DFT results

[an independent-particle absorption spectrum (r2SCAN+rVV10, shifted to HSE06's gap)] ordered NaZnAs0.5P0.5 (P-6m2): birefringence at 589 nm = 0.822, RI at 589 nm = 3.46, calculated absorption onset relative to the band gap = 0.06 eV
[an independent-particle absorption spectrum (r2SCAN+rVV10, shifted to HSE06's gap)] TiOBr2 (Imm2): birefringence at 589 nm = 0.213, RI at 589 nm = 2.39, calculated absorption onset relative to the band gap = 0.19 eV
[an independent-particle absorption spectrum (r2SCAN, shifted to HSE06's gap)] tin tantalum oxide Sn2Ta2O7 (Cc): birefringence at 589 nm = 0.051, RI at 589 nm = 2.55, calculated absorption onset relative to the band gap = 0.14 eV
[an independent-particle absorption spectrum (r2SCAN, shifted to HSE06's gap)] BaTeO3 (P21/m): birefringence at 589 nm = 0.170, RI at 589 nm = 1.99, calculated absorption onset relative to the band gap = 0.01 eV
[an independent-particle absorption spectrum (r2SCAN+rVV10, shifted to HSE06's gap)] Sr4SbBr5 (Immm): birefringence at 589 nm = 0.491, RI at 589 nm = 2.31, calculated absorption onset relative to the band gap = 0.02 eV
[an independent-particle absorption spectrum (r2SCAN+rVV10, shifted to HSE06's gap)] tin niobium chloride SnNbCl7 (Cm): birefringence at 589 nm = 3.353, RI at 589 nm = 3.71, calculated absorption onset relative to the band gap = 0.03 eV
[an independent-particle absorption spectrum (r2SCAN, shifted to HSE06's gap)] K2SeF6 (P-3m1): birefringence at 589 nm = 0.026, RI at 589 nm = 1.66, calculated absorption onset relative to the band gap = 0.48 eV
[an independent-particle absorption spectrum (r2SCAN+rVV10, shifted to HSE06's gap)] sodium zinc phosphide NaZnP (P4/nmm): birefringence at 589 nm = 0.228, RI at 589 nm = 3.10, calculated absorption onset relative to the band gap = 0.53 eV
[an independent-particle absorption spectrum (r2SCAN+rVV10, shifted to HSE06's gap)] cesium telluride Cs2Te3 (Immm): birefringence at 589 nm = 4.385, calculated absorption onset relative to the band gap = 0.74 eV
[an independent-particle absorption spectrum (r2SCAN+rVV10, shifted to HSE06's gap)] K2SiP2 (Ibam): birefringence at 589 nm = 0.408, RI at 589 nm = 2.52, calculated absorption onset relative to the band gap = 0.60 eV
[an independent-particle absorption spectrum (r2SCAN+rVV10, shifted to HSE06's gap)] Rb4Na2Zn2O5 (C2/m): birefringence at 589 nm = 0.097, RI at 589 nm = 1.80, calculated absorption onset relative to the band gap = 0.04 eV
[an independent-particle absorption spectrum (r2SCAN+rVV10, shifted to HSE06's gap)] indium iodide InI (Cmcm): birefringence at 589 nm = 0.791, RI at 589 nm = 3.76, calculated absorption onset relative to the band gap = 0.25 eV
[an independent-particle absorption spectrum (r2SCAN+rVV10, shifted to HSE06's gap)] ordered In0.5Ga0.5Se (P63mc): birefringence at 589 nm = 0.050, RI at 589 nm = 2.99, calculated absorption onset relative to the band gap = 0.17 eV
[an independent-particle absorption spectrum (r2SCAN+rVV10, shifted to HSE06's gap)] KCuS (P63/mmc): birefringence at 589 nm = 0.512, RI at 589 nm = 2.43, calculated absorption onset relative to the band gap = 0.01 eV
[an independent-particle absorption spectrum (r2SCAN, shifted to HSE06's gap)] AgNbMoO6 (Ima2): birefringence at 589 nm = 0.247, RI at 589 nm = 2.24, calculated absorption onset relative to the band gap = 0.13 eV
[an independent-particle absorption spectrum (r2SCAN+rVV10, shifted to HSE06's gap)] BCN (Imm2): birefringence at 589 nm = 1.542, calculated absorption onset relative to the band gap = 0.00 eV
[an independent-particle absorption spectrum (r2SCAN, shifted to HSE06's gap)] Na3Nb3O6(BO3)2 (P-62m): birefringence at 589 nm = 0.081, RI at 589 nm = 2.05, calculated absorption onset relative to the band gap = 0.78 eV
[an independent-particle absorption spectrum (r2SCAN+rVV10, shifted to HSE06's gap)] rubidium copper aluminum antimonide Rb2CuAlSb2 (Pmmn): birefringence at 589 nm = 1.011, RI at 589 nm = 3.21, calculated absorption onset relative to the band gap = 0.12 eV
[an independent-particle absorption spectrum (r2SCAN+rVV10, shifted to HSE06's gap)] rubidium mercury tin fluoride Rb4Hg3Sn3F18 (C2/m): birefringence at 589 nm = 0.395, RI at 589 nm = 1.77, calculated absorption onset relative to the band gap = 0.15 eV
[an independent-particle absorption spectrum (r2SCAN, shifted to HSE06's gap)] ordered Hg0.5Zn1.5GeS4 (C2): birefringence at 589 nm = 0.030, RI at 589 nm = 2.50, calculated absorption onset relative to the band gap = 0.04 eV
[an independent-particle absorption spectrum (r2SCAN+rVV10, shifted to HSE06's gap)] NbBrCl3 (C2/m): birefringence at 589 nm = 0.502, RI at 589 nm = 2.48, calculated absorption onset relative to the band gap = 0.59 eV
[an independent-particle absorption spectrum (r2SCAN+rVV10, shifted to HSE06's gap)] chalcopyrite AgGaS2 (I-42d): birefringence at 589 nm = 0.042, RI at 589 nm = 2.61, calculated absorption onset relative to the band gap = 0.13 eV [experiment: size of the birefringence = 0.053 (single crystal, negative (ne < no)), refractive index = 2.4 (chalcopyrite, mid-infrared)]
[an independent-particle absorption spectrum (r2SCAN, shifted to HSE06's gap)] Ba2HfSbO6 (R3m): birefringence at 589 nm = 0.044, RI at 589 nm = 2.20, calculated absorption onset relative to the band gap = 0.04 eV
[an independent-particle absorption spectrum (r2SCAN, shifted to HSE06's gap)] Hg3Ge2O5 (C2): birefringence at 589 nm = 1.562, RI at 589 nm = 2.89, calculated absorption onset relative to the band gap = 0.83 eV
[an independent-particle absorption spectrum (r2SCAN+rVV10, shifted to HSE06's gap)] potassium telluride K2Te3 (Immm): birefringence at 589 nm = 7.529, calculated absorption onset relative to the band gap = 0.47 eV
[an independent-particle absorption spectrum (r2SCAN+rVV10, shifted to HSE06's gap)] Rb2SeBr4 (P4/mmm): birefringence at 589 nm = 0.612, RI at 589 nm = 2.06, calculated absorption onset relative to the band gap = 1.48 eV
[an independent-particle absorption spectrum (r2SCAN+rVV10, shifted to HSE06's gap)] delafossite CuGaO2: birefringence at 589 nm = 0.284, RI at 589 nm = 2.22, calculated absorption onset relative to the band gap = 1.93 eV
[an independent-particle absorption spectrum (r2SCAN+rVV10, shifted to HSE06's gap)] Hg3SiS2F6 (P-3m1): birefringence at 589 nm = 0.178, RI at 589 nm = 2.01, calculated absorption onset relative to the band gap = 0.42 eV
[an independent-particle absorption spectrum (r2SCAN+rVV10, shifted to HSE06's gap)] Sr3YSbTe3 (P4/mmm): birefringence at 589 nm = 0.042, RI at 589 nm = 3.17, calculated absorption onset relative to the band gap = 0.01 eV
[an independent-particle absorption spectrum (r2SCAN+rVV10, shifted to HSE06's gap)] HgTeO4 (P2/c): birefringence at 589 nm = 0.124, RI at 589 nm = 2.13, calculated absorption onset relative to the band gap = 0.65 eV
[an independent-particle absorption spectrum (r2SCAN+rVV10, shifted to HSE06's gap)] NaGeNS (Pmn21): birefringence at 589 nm = 0.207, RI at 589 nm = 2.20, calculated absorption onset relative to the band gap = 0.21 eV
[an independent-particle absorption spectrum (r2SCAN+rVV10, shifted to HSE06's gap)] Sr3(BO3)2 (R-3c): birefringence at 589 nm = 0.088, RI at 589 nm = 1.72, calculated absorption onset relative to the band gap = 0.67 eV